Computed values

## an extra La atom in amorphous TiN, relaxed from the largest voids, mean over sites
RPBE on r2SCAN geometries results
remark: the same calculation in r2SCAN missed its lab check; a learned potential made the glass; an estimate, as the glass settled further at some sites; single hops understate the barrier to diffusion
solution energy at the saddle point of the lowest-barrier hop, relative to bulk La: 2.78 eV

## Au_i in amorphous TaN, seeded in the largest open-volume sites and relaxed, site-averaged
RPBE on r2SCAN geometries results
remark: the same calculation in r2SCAN missed its lab check; a learned potential made the glass; an estimate, as the glass settled further at some sites; a lower path may be missing; single hops understate the barrier to diffusion
solution energy at the saddle point of the lowest-barrier hop, relative to bulk Au: 3.86 eV